formula & symmetry & system & method & remark & result \\
\hline
tetragonal Ru$_{4}$PtGa$_{5}$ & P4/mmm, no. 123 & - & TM & - & density of states within about 0.2 eV of the Fermi energy 0.685 states/eV per atom \\
LiSmS2 & P4/mmm & - & DFT-HSE06 & - & maximum site-projected spin moment 5.005 μ_B \\
monoclinic ZrMoSe$_{4}$ & Cm, no. 8 & - & HSE06+D3(BJ) & - & density of states within about 0.2 eV of the Fermi energy 0.207 states/eV per atom \\
orthorhombic Ta$_{6}$W$_{5}$Al & Immm, no. 71 & - & r2SCAN+rVV10 & - & enthalpy of formation -0.12 eV atom⁻¹ \\
hexagonal TiCoGe & P$\bar{6}$2m, no. 189 & external pressure of 10 GPa & DFT-PBEsol & - & optical reflectance for 589 nm light 56.11 %; optical constant n at 589 nm 3.610; optical constant n at 193 nm 1.874; absorption index k at 193 nm 2.140 \\
orthorhombic Sr$_{2}$Rh$_{2}$Ru & Immm, no. 71 & - & PET-OMat-S (machine-learned potential) & - & compression modulus 74 GPa \\
rhombohedral Zr$_{2}$Co$_{3}$Ni & R$\bar{3}$m, no. 166 & -0.75% (10$\bar{1}$0) biaxial strain & PET-OMAD-S (machine-learned potential) & - & average volume per atom 13.1 A^3/atom \\
SrPtGe & P213 & - & DFT-PBEsol & - & average volume per atom 23.8 A^3/atom \\
orthorhombic HfZr$_{2}$CoNi$_{2}$Al$_{3}$ & Amm2, no. 38 & +2% (001) biaxial strain & DFT-PBEsol & - & density of states within about 0.2 eV of the Fermi energy 0.719 states/eV per atom; strain energy per atom 8.471 meV atom⁻¹; average in-plane stress (σ$_{xx}$ + σ$_{yy}$)/2 (tensile > 0) 4.304 GPa \\
ZrRuCoAl & F-43m & - & DFT-r2SCAN & - & C33 344.5 GPa; C44 103.2 GPa; ν$_{H}$ 0.265; longitudinal sound speed in the polycrystalline material 6.512 km s⁻¹; v$_{t}$ (polycrystal) 3.684 km s⁻¹; Debye characteristic temperature from elastic data 500.0 K \\
orthorhombic Fe$_{5}$Ir & Amm2, no. 38 & - & DFT-r2SCAN & doubtful & maximum site-projected spin moment 2.797 μ_B \\
Cr6Al2GaB6 & C2/m & +2% biaxial strain in the (100) plane & PET-MAD-S 1.6 (machine-learned potential) & - & average volume per atom 9.6 A^3/atom \\
Au7Ni2 & P-31m & - & EAM (force field) & - & compression modulus 166 GPa \\
B2 LuZn & - & (001)-plane biaxial strain: -2.4%, cell clamped out of plane & rev-vdW-DF2 & - & density of states within about 0.2 eV of the Fermi energy 0.894 states/eV per atom; mean Fermi speed 3.691 10⁵ m/s; strain energy per atom 11.47 meV atom⁻¹; average in-plane stress (σ$_{xx}$ + σ$_{yy}$)/2 (tensile > 0) -4.055 GPa \\
monoclinic Ga$_{5}$Sb$_{3}$N$_{5}$As$_{3}$ & Pm, no. 6 & same cell size and shape as Ga$_{5}$Al$_{3}$N$_{5}$As$_{3}$ & DFT-PBEsol & - & density of states within about 0.4 eV of the Fermi energy 0.268 states/eV per atom \\
tetragonal UCo$_{5}$Si$_{3}$ & P4/mmm, no. 123 & +0.75% (001) biaxial strain & DFT-PBEsol & - & density of states within about 0.2 eV of the Fermi energy 1.549 states/eV per atom; spin polarization P close to the Fermi level 28.53 %; maximum site-projected spin moment 1.297 μ_B; strain energy per atom -6.998 meV atom⁻¹; average in-plane stress (σ$_{xx}$ + σ$_{yy}$)/2 (tensile > 0) 1.405 GPa \\